DFT results

## bare TiN(100) versus amorphous SiO2 with 4.1 OH per nm², initial uptake of (2,4-dimethylpentadienyl)(ethylcyclopentadienyl)ruthenium after the inhibitor trimethoxy(propyl)silane (100 Pa; a full layer wherever it stays), precursor at 10 Pa
transition-state theory on r²SCAN+rVV10 (no better than guessing on published processes) results
remark: this method missed its lab check on sticking probabilities; first steps on ideal surfaces, not a film's selectivity; one patch of a glass that a learned potential made; the limits are for a further step that takes 1 s or no time; the slab has a lower form; this approach missed its lab check on selectivity; uptake on SiO2 is rough; uptake on TiN(100) may be too high
lower limit of log10 of the uptake rate on TiN(100) over that on SiO2 (150 °C): -35.8
lower limit of log10 of the uptake rate on TiN(100) over that on SiO2 (250 °C): 0.0
lower limit of log10 of the uptake rate on TiN(100) over that on SiO2 (350 °C): -2.7
upper limit of log10 of the uptake rate on TiN(100) over that on SiO2 (150 °C): -28.1
upper limit of log10 of the uptake rate on TiN(100) over that on SiO2 (250 °C): 2.6
upper limit of log10 of the uptake rate on TiN(100) over that on SiO2 (350 °C): 1.1